Within r²SCAN+rVV10, K3Tm3NpS8 (space group R-3m) is found to have a closest Np–S contact distance of 2.70 Å, a closest Tm–S contact distance of 2.70 Å and a closest K–S contact distance of 3.17 Å.

Within r2SCAN, Na2CuBe2O4 (space group C2/m) is found to have a closest Be–O contact distance of 1.60 Å, a closest Cu–O contact distance of 1.93 Å and a closest Na–O contact distance of 2.27 Å.

Within r2SCAN, monoclinic Fe3La2B5 (space group C2) is found to have a shortest B–B bond length of 1.65 Å, a closest Fe–B contact distance of 1.90 Å and a closest La–B contact distance of 2.62 Å.

monoclinic CdCaSrO2Cl2 (space group Cm) was studied in r2SCAN, where its closest Cd–O contact distance equals 2.03 Å, its closest Ca–O contact distance equals 2.27 Å, its closest Sr–O contact distance equals 2.40 Å, its closest Cd–Cl contact distance equals 2.93 Å and its closest Ca–Cl contact distance equals 2.96 Å.

monoclinic Tl2K6Sb3 (space group C2/c) was studied in r²SCAN+rVV10, where its closest Tl–Sb contact distance equals 3.06 Å, its closest K–Tl contact distance equals 3.41 Å and its closest K–Sb contact distance equals 3.47 Å.

YbPt2Si (space group Pnma) was studied in r2SCAN, where its closest Pt–Si contact distance equals 2.46 Å and its closest Yb–Si contact distance equals 2.93 Å.

orthorhombic MgNaPO4 (space group Pnma) was studied in r2SCAN, where its closest P–O contact distance equals 1.53 Å, its closest Mg–O contact distance equals 2.03 Å and its closest Na–O contact distance equals 2.31 Å.

CaB3O4(OH)3·H2O (space group P21) was studied in r2SCAN, where its closest H–O contact distance equals 0.96 Å, its closest B–O contact distance equals 1.36 Å and its closest Ca–O contact distance equals 2.39 Å.

rhombohedral Na3RhN6O12 (space group R-3m) was studied in r2SCAN, where its closest N–O contact distance equals 1.23 Å, its closest Rh–N contact distance equals 2.07 Å and its closest Na–O contact distance equals 2.32 Å.

Within r²SCAN+rVV10, orthorhombic C15H8F2O (space group Pmn21) is found to have a closest C–H contact distance of 1.08 Å, a closest C–O contact distance of 1.22 Å, a closest C–F contact distance of 1.35 Å and a shortest C–C bond length of 1.37 Å.

orthorhombic Ti2HfB4 (space group Immm) was studied in r2SCAN, where its shortest B–B bond length equals 1.81 Å, its closest Ti–B contact distance equals 2.36 Å and its closest Hf–B contact distance equals 2.47 Å.

Within r²SCAN+rVV10, CaAu2BiSb (space group P21/m) is found to have a closest Au–Sb contact distance of 2.65 Å, a closest Au–Bi contact distance of 2.75 Å and a closest Ca–Au contact distance of 2.98 Å.

Within r²SCAN+U, Sr16Co2Fe6Mo8O45 (space group P1) is found to have a closest Mo–O contact distance of 1.84 Å, a closest Fe–O contact distance of 1.95 Å, a closest Co–O contact distance of 2.01 Å and a closest Sr–O contact distance of 2.47 Å.

Within r2SCAN, Ag8SiSe6 argyrodite (space group Pmn21) is found to have a closest Si–Se contact distance of 2.28 Å and a closest Ag–Se contact distance of 2.57 Å.

Within r²SCAN+U, Na3In2CrO6 (space group C2/m) is found to have a closest Cr–O contact distance of 2.05 Å, a closest In–O contact distance of 2.19 Å and a closest Na–O contact distance of 2.36 Å.

tetragonal Cu3Ba2O4Cl2 (space group I4/mmm) was studied in r²SCAN+U, where its closest Cu–O contact distance equals 1.93 Å, its closest Ba–O contact distance equals 2.76 Å and its closest Ba–Cl contact distance equals 3.17 Å.

Within r2SCAN, tetragonal Re3Gd2Si5 (space group P4/mnc) is found to have a closest Re–Si contact distance of 2.46 Å and a closest Gd–Si contact distance of 2.85 Å.

KPt2Te3 (space group R-3m) was studied in r²SCAN+rVV10, where its closest Pt–Te contact distance equals 2.62 Å and its closest K–Pt contact distance equals 3.30 Å.

Within r²SCAN+rVV10, monoclinic AgS2Cl (space group C2/m) is found to have a shortest S–S bond length of 1.91 Å, a closest Ag–Cl contact distance of 2.47 Å and a closest Ag–S contact distance of 2.64 Å.

Within r2SCAN, orthorhombic AuBa (space group Cmcm) is found to have a shortest Au–Au bond length of 3.15 Å and a closest Ba–Au contact distance of 3.41 Å.

Er6Mn23 (space group Fm-3m) was studied in r2SCAN, where its shortest Mn–Mn bond length equals 2.59 Å and its closest Er–Mn contact distance equals 3.09 Å.

Within r2SCAN, CaAg2Al2 (space group P4/nmm) is found to have a closest Ag–Al contact distance of 2.55 Å and a closest Ca–Ag contact distance of 3.30 Å.

monoclinic U4Ba3O12 (space group C2/m) was studied in r²SCAN+U, where its closest U–O contact distance equals 2.14 Å and its closest Ba–O contact distance equals 2.79 Å.

orthorhombic Ca2GeS4 (space group Fddd) was studied in r²SCAN+rVV10, where its closest Ge–S contact distance equals 2.21 Å and its closest Ca–S contact distance equals 2.80 Å.